DFT results

MgHgZn2Te4 in Amm2, +2% biaxial strain in the (010) plane, other dimensions held by DFT (r2SCAN) → strain energy Es 7.668 meV atom⁻¹, average in-plane stress (tensile positive) 1.918 GPa
Pt2PdNi4 in R3m, no spin by hybrid DFT (HSE06) → D(E) averaged from about 0.4 eV below to about 0.4 eV above EF 0.926 states/eV per atom
Ti10ON in #2, +1% uniaxial strain along [001] by DFT (r2SCAN) → D(E) averaged from about 0.4 eV below to about 0.4 eV above EF 0.777 states/eV per atom, strain energy Es 0.974 meV atom⁻¹, longitudinal stress in uniaxial tension (+) or compression (−) 1.937 GPa
ordered ZnGa0.5Al0.5 in #12 by DFT (PBEsol) (remark: without LO-TO splitting) → highest Γ-point phonon frequency 256 1/cm
NbTiAs in #129 by hybrid DFT (HSE06) → V/N 16.2 Å3/atom
CrMn2GeS6 in #146 by DFT (PBEsol) → formation enthalpy -0.55 eV per atom
RuNb5 in #123, -1% biaxial strain in the (001) plane by DFT (r2SCAN) → a 3.207 Å, cell parameter along the c axis 9.901 Å, theoretical density 9.225 g cm⁻³, mean nearest-neighbour (NN) spacing 2.792 Å, shortest center-to-vertex distance in the Ru coordination polyhedron 2.765 Å, d_max from Ru to its first coordination shell 2.765 Å
Y3O2 in #166 by OFR2 → V/N 17.5 Å3/atom